Relaxed structures from a DFT study of an ordered monolayer of the phosphonic acid C6H7O3P (R-PO(OH)2 → RPO3H* + ½ H2, R = phenyl) on bare θ-TaN(0001), ending in Ta

They can include metastable forms, forms that only their symmetry keeps from distorting, and reference structures, such as a clean host or a free molecule. Many lattices were held, and may come from another functional. Learned potentials proposed many of the starting structures, and made any amorphous part.

A slab (12 C, 12 H, 18 N, 6 O, 2 P and 24 Ta atoms), relaxed in rev-vdW-DF2 with the first 18 atoms held:
74
Lattice="-7.6124 4.395 0 -2.5375 -4.395 0 0 0 36" pbc="T T F"
Ta -2.538 -1.465 1
Ta -5.075 0 1
Ta 0 0 1
Ta -7.612 1.465 1
Ta -2.538 1.465 1
Ta -5.075 2.93 1
N -1.692 -2.93 2.44
N -4.229 -1.465 2.44
N -6.767 0 2.44
N -1.692 0 2.44
N -4.229 1.465 2.44
N -6.767 2.93 2.44
Ta -2.538 -1.465 3.88
Ta -5.075 0 3.88
Ta 0 0 3.88
Ta -7.612 1.465 3.88
Ta -2.538 1.465 3.88
Ta -5.075 2.93 3.88
N -1.695 -2.93 5.335
N -4.226 -1.465 5.33
N -6.768 0 5.327
N -1.691 0 5.331
N -4.226 1.466 5.327
N -6.769 2.931 5.327
Ta -5.07 -2.926 6.78
Ta -2.537 -1.461 6.793
Ta -5.075 0.001 6.773
Ta -0.002 -0.002 6.79
Ta -7.615 1.463 6.781
Ta -5.077 2.93 6.774
N -4.227 -1.451 8.214
N -6.778 -0.006 8.203
N -1.691 0.012 8.229
N -9.294 1.467 8.218
N -4.222 1.465 8.197
N -6.764 2.912 8.211
Ta -5.102 -2.908 9.68
Ta -10.124 0.002 9.697
Ta -5.09 -0.007 9.677
Ta -7.62 1.449 9.712
Ta -5.094 2.876 9.684
Ta -2.532 -1.372 9.765
O -1.784 -2.845 10.82
O -5.086 0.027 11.796
O -5.042 2.834 11.84
P -8.597 -0.32 11.903
O -7.45 0.968 11.935
O -2.768 -1.033 11.981
O -2.966 1.496 12.03
H -6.236 -2.151 12.085
H -6.52 0.61 12.112
P -3.669 0.082 12.427
H -0.883 -1.07 13.331
C -9.067 -0.239 13.684
C -7.787 3.691 14.082
C -3.937 0.03 14.193
H -3.598 -2.111 14.255
H -7.177 0.619 14.341
H -4.381 2.146 14.421
C -8.154 0.231 14.642
C -3.894 -1.224 14.825
C -4.328 1.169 14.91
C -0.514 -0.701 15.44
H -1.493 -1.068 15.753
C -8.498 0.228 15.994
C -4.228 -1.327 16.175
C -4.659 1.056 16.261
C -7.217 4.156 16.393
H -4.194 -2.304 16.663
H -7.784 0.604 16.732
H -4.961 1.949 16.814
C -4.608 -0.189 16.893
H -7.489 4.156 17.452
H -4.87 -0.275 17.951

A slab (12 C, 12 H, 18 N, 6 O, 2 P and 24 Ta atoms), relaxed in rev-vdW-DF2 with the first 18 atoms held:
74
Lattice="-7.6124 4.395 0 -2.5375 -4.395 0 0 0 36" pbc="T T F"
Ta -2.538 -1.465 1
Ta -5.075 0 1
Ta 0 0 1
Ta -7.612 1.465 1
Ta -2.538 1.465 1
Ta -5.075 2.93 1
N -1.692 -2.93 2.44
N -4.229 -1.465 2.44
N -6.767 0 2.44
N -1.692 0 2.44
N -4.229 1.465 2.44
N -6.767 2.93 2.44
Ta -2.538 -1.465 3.88
Ta -5.075 0 3.88
Ta 0 0 3.88
Ta -7.612 1.465 3.88
Ta -2.538 1.465 3.88
Ta -5.075 2.93 3.88
N -1.691 -2.929 5.328
N -4.229 -1.465 5.329
N -6.766 0.002 5.328
N -1.693 0 5.327
N -4.229 1.464 5.327
N -6.767 2.929 5.327
Ta -2.538 -4.394 6.777
Ta -7.611 -1.464 6.777
Ta -2.539 -1.465 6.786
Ta -5.075 0 6.784
Ta -7.612 1.466 6.786
Ta -2.538 1.465 6.784
N -1.69 -2.925 8.214
N -4.234 -1.467 8.216
N -6.763 0.002 8.211
N -1.694 -0.005 8.208
N -4.23 1.463 8.207
N -6.766 2.931 8.204
Ta -7.607 -1.458 9.67
Ta -2.54 -1.476 9.719
Ta -10.144 0.005 9.664
Ta -5.096 0 9.713
Ta -7.601 1.488 9.736
Ta -2.543 1.458 9.71
O -5.066 -2.788 11.883
O -2.398 -1.532 11.883
O -5.255 -0.14 11.9
O -7.618 1.772 11.884
O -7.369 -1.6 11.97
O -0.252 -0.079 11.969
H -3.426 -3.71 12.116
H -5.215 1.89 12.154
P -5.759 -1.504 12.369
P -0.949 -1.525 12.371
C -5.786 -1.533 14.156
C -0.92 -1.518 14.16
H -6.174 0.594 14.341
H -2.929 0.72 14.28
H -6.485 3.601 14.251
H -2.955 -2.222 14.38
C -3.096 1.644 14.841
C -7.354 3.262 14.825
C -2.038 -1.932 14.898
C -6.033 -0.35 14.874
C -3.163 1.618 16.235
C -7.302 3.227 16.218
C -1.977 -1.969 16.292
C -6.1 -0.385 16.266
H -6.387 3.536 16.729
H -6.284 0.54 16.818
H -3.041 0.668 16.759
H -2.851 -2.299 16.859
C -5.929 -1.596 16.947
C -8.417 2.809 16.951
H -5.98 -1.619 18.039
H -8.372 2.783 18.044

A slab (12 C, 12 H, 18 N, 6 O, 2 P and 24 Ta atoms), relaxed in rev-vdW-DF2 with the first 18 atoms held:
74
Lattice="2.5375 7.3251 0 -5.0749 2.93 0 0 0 36" pbc="T T F"
Ta 0 0 1
Ta -2.538 1.465 1
Ta 0 2.93 1
Ta -2.538 4.395 1
Ta 0 5.86 1
Ta -2.538 7.325 1
N -1.692 2.93 2.44
N -4.229 4.395 2.44
N 0.846 4.395 2.44
N -1.692 5.86 2.44
N 0.846 7.325 2.44
N -1.692 8.79 2.44
Ta 0 0 3.88
Ta -2.538 1.465 3.88
Ta 0 2.93 3.88
Ta -2.538 4.395 3.88
Ta 0 5.86 3.88
Ta -2.538 7.325 3.88
N -1.691 2.93 5.325
N -4.231 4.395 5.327
N 0.845 4.394 5.328
N -1.691 5.86 5.326
N 0.847 7.323 5.326
N -1.693 8.79 5.326
Ta -0.001 0 6.786
Ta 0 2.929 6.786
Ta -2.539 4.394 6.778
Ta 0.001 5.858 6.783
Ta -2.54 7.325 6.783
Ta 0 8.788 6.775
N -1.691 2.928 8.201
N -4.231 4.393 8.216
N 0.841 4.393 8.218
N -1.69 5.859 8.204
N 0.847 7.324 8.211
N -1.693 8.788 8.21
Ta -2.533 1.472 9.661
Ta -5.06 2.926 9.737
Ta -0.023 2.927 9.736
Ta -2.538 4.398 9.671
Ta -0.007 5.875 9.706
Ta -2.531 7.317 9.701
O -0.15 3.137 11.851
O -0.061 5.764 11.914
O -2.489 7.418 11.917
O -2.39 10.048 11.867
O -2.317 4.546 11.991
O -0.206 8.637 11.98
H -2.644 5.488 12.095
H 0.129 7.695 12.062
P -0.71 4.45 12.38
P -1.809 8.725 12.361
H 0.505 2.51 14.134
C -0.701 4.308 14.166
H 1.155 6.257 14.24
C -1.784 8.851 14.155
H -2.176 1.296 14.39
H -1.944 6.059 14.513
C -0.001 3.247 14.765
C 2.079 6.174 14.816
C -0.595 8.774 14.896
C -1.389 5.233 14.968
C 0.029 3.131 16.155
C 2.052 6.322 16.203
C -0.628 8.922 16.284
C -1.361 5.106 16.357
H 0.576 2.302 16.613
H 1.102 6.509 16.705
H -2.235 1.546 16.851
C -1.839 9.155 16.939
C -0.648 4.061 16.951
H -1.895 5.833 16.974
H -0.625 3.967 18.04
H -1.859 9.272 18.026

A slab (12 C, 12 H, 21 N, 6 O, 2 P and 28 Ta atoms), relaxed in rev-vdW-DF2 with the first 21 atoms held:
81
Lattice="-10.1499 2.93 0 -2.5375 -4.395 0 0 0 36" pbc="T T F"
Ta -5.075 -2.93 1
Ta -7.612 -1.465 1
Ta -2.538 -1.465 1
Ta -10.15 0 1
Ta -5.075 0 1
Ta 0 0 1
Ta -7.612 1.465 1
N -6.767 -2.93 2.44
N -1.692 -2.93 2.44
N -9.304 -1.465 2.44
N -4.229 -1.465 2.44
N -6.767 0 2.44
N -1.692 0 2.44
N -9.304 1.465 2.44
Ta -5.075 -2.93 3.88
Ta -7.612 -1.465 3.88
Ta -2.538 -1.465 3.88
Ta -10.15 0 3.88
Ta -5.075 0 3.88
Ta 0 0 3.88
Ta -7.612 1.465 3.88
N -6.769 -2.929 5.326
N -1.691 -2.931 5.33
N -9.305 -1.465 5.33
N -4.227 -1.463 5.326
N -6.769 0 5.329
N -1.691 -0.004 5.327
N -9.304 1.463 5.329
Ta -5.074 -2.929 6.773
Ta -7.617 -1.465 6.785
Ta -2.534 -1.467 6.787
Ta -10.15 -0.002 6.788
Ta -5.076 0.002 6.777
Ta -7.613 1.465 6.785
Ta -10.149 2.926 6.781
N -6.77 -2.931 8.199
N -1.694 -2.933 8.223
N -9.302 -1.466 8.217
N -4.224 -1.452 8.198
N -6.769 -0.003 8.213
N -1.69 -0.009 8.199
N -9.307 1.461 8.209
Ta -5.078 -2.933 9.613
Ta -7.565 -1.463 9.727
Ta -10.15 0 9.719
Ta -5.066 -0.004 9.682
Ta -0.021 -0.002 9.683
Ta -7.614 1.46 9.705
Ta -2.567 -1.47 9.759
O -2.527 -1.803 11.878
O -7.446 -1.312 11.932
O -10.275 0.056 11.879
O -7.671 1.341 11.884
O -12.395 -1.417 11.975
O -5.359 0.193 12.005
H -5.013 1.124 12.121
H -9.197 2.226 12.116
P -11.725 0.042 12.368
P -6.963 0.068 12.382
C -11.755 0.061 14.158
C -6.952 0.118 14.172
H -3.653 -3.579 14.252
H -9.76 -2.128 14.256
H -6.632 -2.014 14.399
H -9.723 0.776 14.37
C -2.786 -3.235 14.825
C -7.074 1.35 14.834
C -6.732 -1.055 14.913
C -10.641 0.495 14.89
C -2.845 -3.166 16.216
C -6.991 1.404 16.226
C -6.645 -0.993 16.303
C -10.709 0.566 16.282
H -3.76 -3.462 16.734
H -9.626 -2.027 16.731
H -9.839 0.913 16.845
C -1.734 -2.728 16.945
H -6.482 -1.909 16.876
C -6.775 0.235 16.96
H -1.786 -2.672 18.036
H -6.704 0.281 18.05

A slab (12 C, 12 H, 21 N, 6 O, 2 P and 28 Ta atoms), relaxed in rev-vdW-DF2 with the first 21 atoms held:
81
Lattice="-5.0749 5.86 0 -7.6124 -1.465 0 0 0 36" pbc="T T F"
Ta -5.075 0 1
Ta 0 0 1
Ta -7.612 1.465 1
Ta -2.538 1.465 1
Ta -10.15 2.93 1
Ta -5.075 2.93 1
Ta -7.612 4.395 1
N -6.767 0 2.44
N -1.692 0 2.44
N -9.304 1.465 2.44
N -4.229 1.465 2.44
N -6.767 2.93 2.44
N -9.304 4.395 2.44
N -4.229 4.395 2.44
Ta -5.075 0 3.88
Ta 0 0 3.88
Ta -7.612 1.465 3.88
Ta -2.538 1.465 3.88
Ta -10.15 2.93 3.88
Ta -5.075 2.93 3.88
Ta -7.612 4.395 3.88
N -6.767 0.001 5.33
N -1.69 -0.005 5.326
N -9.302 1.47 5.328
N -4.232 1.463 5.323
N -6.769 2.931 5.329
N -9.304 4.394 5.332
N -4.226 4.395 5.328
Ta -5.077 -0.002 6.784
Ta -7.612 1.468 6.788
Ta -2.537 1.464 6.766
Ta -10.148 2.934 6.793
Ta -5.078 2.931 6.775
Ta -12.684 4.393 6.782
Ta -7.614 4.393 6.79
N -6.767 0.003 8.216
N -1.681 -0.006 8.196
N -9.305 1.474 8.204
N -4.234 1.465 8.182
N -6.771 2.932 8.218
N -9.305 4.4 8.23
N -4.226 4.388 8.215
Ta -2.523 1.475 9.6
Ta -7.627 -1.442 9.683
Ta -5.049 0.023 9.717
Ta -7.641 1.445 9.731
Ta -5.053 2.909 9.664
Ta -7.584 4.417 9.745
Ta -10.203 2.889 9.757
O -5.009 -0.126 11.8
O -7.474 1.591 11.899
O -10.387 3.111 11.937
O -7.512 4.221 11.863
O -5.308 2.872 11.998
O -7.298 -1.258 12.128
H -7.624 -0.311 12.142
H -4.728 3.628 12.267
P -6.917 2.923 12.4
P -10.742 4.514 12.428
H -4.49 0.738 13.996
C -7.009 2.956 14.182
C -10.482 4.651 14.187
H -6.248 4.982 14.312
H -7.844 0.967 14.359
C -4.807 -0.042 14.692
H -3.69 4.166 14.68
C -7.494 1.85 14.898
C -6.586 4.105 14.872
C -10.868 3.627 15.068
C -4.617 0.102 16.065
C -7.532 1.887 16.29
C -6.614 4.127 16.265
C -10.683 3.784 16.44
H -4.155 1.013 16.454
H -7.906 1.021 16.843
H -6.279 5.02 16.799
C -5.027 -0.907 16.941
C -7.081 3.017 16.975
H -10.985 2.985 17.122
H -4.882 -0.789 18.018
H -7.107 3.041 18.067

A slab (12 C, 12 H, 21 N, 6 O, 2 P and 28 Ta atoms), relaxed in rev-vdW-DF2 with the first 21 atoms held:
81
Lattice="-10.1499 2.93 0 -2.5375 -4.395 0 0 0 36" pbc="T T F"
Ta -5.075 -2.93 1
Ta -7.612 -1.465 1
Ta -2.538 -1.465 1
Ta -10.15 0 1
Ta -5.075 0 1
Ta 0 0 1
Ta -7.612 1.465 1
N -6.767 -2.93 2.44
N -1.692 -2.93 2.44
N -9.304 -1.465 2.44
N -4.229 -1.465 2.44
N -6.767 0 2.44
N -1.692 0 2.44
N -9.304 1.465 2.44
Ta -5.075 -2.93 3.88
Ta -7.612 -1.465 3.88
Ta -2.538 -1.465 3.88
Ta -10.15 0 3.88
Ta -5.075 0 3.88
Ta 0 0 3.88
Ta -7.612 1.465 3.88
N -6.764 -2.932 5.326
N -1.692 -2.929 5.328
N -9.309 -1.466 5.327
N -4.229 -1.468 5.329
N -6.766 0.004 5.326
N -1.693 -0.001 5.328
N -9.304 1.463 5.329
Ta -5.072 -2.932 6.787
Ta -7.615 -1.464 6.773
Ta -2.538 -1.466 6.785
Ta -10.153 -0.001 6.786
Ta -5.071 0 6.78
Ta -0.001 -0.002 6.779
Ta -7.615 1.466 6.788
N -6.76 -2.933 8.199
N -9.319 -1.466 8.206
N -4.232 -1.469 8.219
N -11.84 -0.004 8.209
N -6.756 0.009 8.199
N -1.694 -0.004 8.215
N -9.303 1.461 8.214
Ta -7.596 -1.464 9.602
Ta -5.107 -2.925 9.736
Ta -2.538 -1.485 9.709
Ta -10.143 0.001 9.737
Ta -5.096 0.002 9.688
Ta -0.014 0.001 9.66
Ta -7.598 1.456 9.761
O -10.179 -0.142 11.848
O -5.194 -3.179 11.928
O -2.6 -1.423 11.898
O -7.85 1.651 11.865
O -12.487 -1.286 12.005
O -4.818 -0.115 12.049
H -2.648 -3.263 12.098
H -5.23 -1.026 12.087
P -10.881 -1.394 12.372
P -3.214 -0.118 12.427
H -8.787 -0.547 14.128
C -10.784 -1.385 14.157
C -3.131 -0.11 14.213
H -6.118 -2.387 14.355
H -2.682 -2.224 14.394
H -10.218 2.165 14.481
C -9.591 -0.947 14.754
C -5.889 -3.303 14.908
C -2.848 -1.285 14.927
C -9.295 2.518 14.95
C -9.447 -1.013 16.14
C -5.808 -3.278 16.299
C -2.771 -1.254 16.32
C -9.148 2.475 16.338
H -8.519 -0.671 16.604
H -5.965 -2.338 16.833
H -2.547 -2.174 16.864
C -10.493 -1.496 16.931
C -2.977 -0.054 17.005
H -9.969 2.099 16.953
H -10.379 -1.54 18.017
H -2.91 -0.029 18.096

A slab (12 C, 12 H, 21 N, 6 O, 2 P and 28 Ta atoms), relaxed in rev-vdW-DF2 with the first 21 atoms held:
81
Lattice="-5.0749 5.86 0 -7.6124 -1.465 0 0 0 36" pbc="T T F"
Ta -5.075 0 1
Ta 0 0 1
Ta -7.612 1.465 1
Ta -2.538 1.465 1
Ta -10.15 2.93 1
Ta -5.075 2.93 1
Ta -7.612 4.395 1
N -6.767 0 2.44
N -1.692 0 2.44
N -9.304 1.465 2.44
N -4.229 1.465 2.44
N -6.767 2.93 2.44
N -9.304 4.395 2.44
N -4.229 4.395 2.44
Ta -5.075 0 3.88
Ta 0 0 3.88
Ta -7.612 1.465 3.88
Ta -2.538 1.465 3.88
Ta -10.15 2.93 3.88
Ta -5.075 2.93 3.88
Ta -7.612 4.395 3.88
N -6.762 0.006 5.335
N -1.695 -0.001 5.325
N -9.3 1.467 5.328
N -4.234 1.464 5.332
N -6.768 2.927 5.335
N -9.304 4.397 5.332
N -4.228 4.39 5.326
Ta -7.609 -1.462 6.757
Ta -5.076 0 6.802
Ta -7.606 1.465 6.801
Ta -2.542 1.469 6.768
Ta -10.144 2.929 6.776
Ta -5.079 2.926 6.785
Ta -7.616 4.39 6.782
N -6.751 0.012 8.244
N -1.71 0.004 8.183
N -9.31 1.474 8.205
N -4.223 1.461 8.217
N -6.772 2.93 8.237
N -9.303 4.391 8.221
N -4.214 4.376 8.195
Ta -2.532 1.481 9.625
Ta -5.1 5.811 9.563
Ta -10.157 2.924 9.67
Ta -5.05 2.919 9.715
Ta -7.631 4.405 9.727
Ta -5.016 -0.011 9.805
Ta -7.677 1.503 9.801
C -1.463 0.046 11.426
C -4.369 4.545 11.418
C -7.571 -1.442 11.656
O -7.571 1.11 11.734
O -5.313 -0.041 11.803
H -1.926 1.023 11.764
H -10.928 3.072 11.84
C -5.146 3.37 11.946
C -7.266 4.734 11.98
C -6.515 3.585 12.26
P -6.767 -0.073 12.41
H -4.605 2.601 12.507
H -8.236 4.856 12.468
H -7.041 2.803 12.798
O -9.539 2.951 13.031
O -6.803 0.033 13.911
H -8.122 0.749 14.457
P -9.442 2.595 14.479
O -8.99 1.137 14.837
H -4.628 -0.433 14.967
H -11.418 3.383 14.957
O -10.874 2.607 15.212
C -8.374 3.746 15.347
C -8.754 5.098 15.404
H -6.852 2.288 15.857
C -7.151 3.339 15.896
C -2.843 0.168 16.015
H -3.134 1.219 16.055
C -6.311 4.281 16.498
C -1.618 -0.238 16.555
H -5.358 3.959 16.923
H -0.962 0.501 17.021

A slab (6 C, 6 H, 12 N, 3 O, 1 P and 16 Ta atoms), relaxed in rev-vdW-DF2 with the first 12 atoms held:
44
Lattice="-5.0749 2.93 0 -2.5375 -4.395 0 0 0 36" pbc="T T F"
Ta -2.538 -1.465 1
Ta -5.075 0 1
Ta 0 0 1
Ta -2.538 1.465 1
N -1.692 -2.93 2.44
N -4.229 -1.465 2.44
N -1.692 0 2.44
N -4.229 1.465 2.44
Ta -2.538 -1.465 3.88
Ta -5.075 0 3.88
Ta 0 0 3.88
Ta -2.538 1.465 3.88
N -1.696 -2.93 5.33
N -4.227 -1.467 5.328
N -1.692 -0.003 5.333
N -4.228 1.469 5.328
Ta -2.538 -1.468 6.789
Ta -5.076 0.002 6.774
Ta -0.003 0.002 6.79
Ta -2.535 1.463 6.778
N -1.699 -2.932 8.209
N -4.23 -1.469 8.2
N -1.694 -0.008 8.226
N -4.223 1.475 8.195
Ta -5.077 -0.006 9.609
Ta -5.101 -2.911 9.678
Ta -2.558 -1.444 9.741
Ta -5.033 2.905 9.76
O -2.57 -1.197 11.921
O -0.181 -0.094 11.891
O -2.316 1.333 12.017
H -4.227 -2.293 12.142
P -1.611 -0.109 12.417
C -1.574 -0.137 14.203
H -7.035 -1.444 14.311
H -3.731 -0.284 14.39
C -2.777 -0.225 14.924
C -0.35 -0.049 14.885
C -2.751 -0.232 16.317
C -0.334 -0.057 16.28
H -6.994 -1.454 16.81
H -3.688 -0.301 16.876
C -1.531 -0.147 16.995
H -1.515 -0.15 18.087

A slab (6 C, 6 H, 12 N, 3 O, 1 P and 16 Ta atoms), relaxed in rev-vdW-DF2 with the first 12 atoms held:
44
Lattice="-5.0749 2.93 0 -2.5375 -4.395 0 0 0 36" pbc="T T F"
Ta -2.538 -1.465 1
Ta -5.075 0 1
Ta 0 0 1
Ta -2.538 1.465 1
N -1.692 -2.93 2.44
N -4.229 -1.465 2.44
N -1.692 0 2.44
N -4.229 1.465 2.44
Ta -2.538 -1.465 3.88
Ta -5.075 0 3.88
Ta 0 0 3.88
Ta -2.538 1.465 3.88
N -4.234 -1.466 5.329
N -6.764 -0.002 5.326
N -1.691 0.004 5.327
N -4.229 1.463 5.332
Ta -7.609 -1.466 6.78
Ta -2.541 -1.464 6.773
Ta -5.075 -0.002 6.788
Ta -2.541 1.467 6.792
N -4.243 -1.466 8.21
N -6.762 -0.005 8.196
N -1.683 0.004 8.197
N -4.231 1.461 8.226
Ta -2.525 -1.464 9.602
Ta -5.113 0.019 9.74
Ta -0.021 0.002 9.682
Ta -2.505 1.443 9.764
O -5.054 -2.73 11.891
O -5.258 -0.129 11.916
O -7.359 -1.601 12.055
H -5.15 1.85 12.127
P -5.763 -1.485 12.421
C -5.68 -1.481 14.21
H -3.512 -1.46 14.182
H -0.209 -0.009 14.543
C -4.409 -1.463 14.809
C -6.832 -1.477 15.009
C -4.297 -1.442 16.198
C -6.711 -1.464 16.4
H -3.307 -1.424 16.662
H -7.61 -1.464 17.021
C -5.447 -1.446 16.994
H -5.356 -1.431 18.083

A slab (6 C, 6 H, 12 N, 3 O, 1 P and 16 Ta atoms), relaxed in rev-vdW-DF2 with the first 12 atoms held:
44
Lattice="5.0749 2.93 0 -5.0749 2.93 0 0 0 36" pbc="T T F"
Ta 0 0 1
Ta -2.538 1.465 1
Ta 2.537 1.465 1
Ta 0 2.93 1
N 0.846 1.465 2.44
N -1.692 2.93 2.44
N 3.383 2.93 2.44
N 0.846 4.395 2.44
Ta 0 0 3.88
Ta -2.538 1.465 3.88
Ta 2.537 1.465 3.88
Ta 0 2.93 3.88
N 0.845 1.465 5.331
N -1.69 2.931 5.328
N 3.385 2.929 5.327
N 0.843 4.395 5.329
Ta 2.539 1.466 6.78
Ta 0 2.931 6.789
Ta 5.074 2.929 6.789
Ta 2.538 4.394 6.775
N 0.844 1.465 8.217
N -1.688 2.937 8.197
N 3.391 2.923 8.197
N 0.833 4.396 8.21
Ta -2.544 1.475 9.604
Ta 0.007 0.007 9.749
Ta 2.522 1.464 9.685
Ta 0 2.919 9.748
O -0.118 3.078 11.887
O -0.171 5.705 11.922
O -2.345 4.447 11.998
H -2.892 3.644 12.2
P -0.735 4.372 12.406
C -0.719 4.319 14.192
H 0.315 2.423 14.276
H 3.317 3.282 14.401
C 3.777 2.438 14.925
C -0.127 3.235 14.859
C 3.793 2.4 16.319
C -0.11 3.208 16.254
H 0.356 2.366 16.772
H 3.338 3.214 16.888
C -0.687 4.252 16.983
H -0.674 4.226 18.075

A slab (6 C, 6 H, 12 N, 3 O, 1 P and 16 Ta atoms), relaxed in rev-vdW-DF2 with the first 12 atoms held:
44
Lattice="-5.0749 2.93 0 -2.5375 -4.395 0 0 0 36" pbc="T T F"
Ta -2.538 -1.465 1
Ta -5.075 0 1
Ta 0 0 1
Ta -2.538 1.465 1
N -1.692 -2.93 2.44
N -4.229 -1.465 2.44
N -1.692 0 2.44
N -4.229 1.465 2.44
Ta -2.538 -1.465 3.88
Ta -5.075 0 3.88
Ta 0 0 3.88
Ta -2.538 1.465 3.88
N -1.693 -2.932 5.334
N -4.227 -1.461 5.326
N -1.688 -0.004 5.33
N -4.235 1.466 5.331
Ta -2.532 -1.467 6.783
Ta -5.079 0.003 6.786
Ta 0.001 0 6.794
Ta -2.538 1.464 6.766
N -1.695 -2.933 8.234
N -4.231 -1.449 8.182
N -1.682 -0.011 8.202
N -4.244 1.465 8.224
Ta -5.047 -2.917 9.569
Ta -2.611 -1.458 9.737
Ta -5.08 -0.039 9.741
Ta -0.016 0.003 9.787
H -3.987 1.411 10.674
O -2.491 -1.483 11.773
O -0.321 -0.201 11.823
O -5.394 0.127 11.822
P -1.025 -1.51 12.304
C -1.049 -1.491 14.088
H -1.595 0.605 14.172
H -5.575 -0.643 14.287
C -1.394 -0.302 14.75
C -5.844 0.275 14.817
C -1.462 -0.283 16.141
C -5.913 0.304 16.211
H -1.724 0.643 16.658
H -5.7 -0.602 16.783
C -1.185 -1.444 16.871
H -1.239 -1.426 17.962
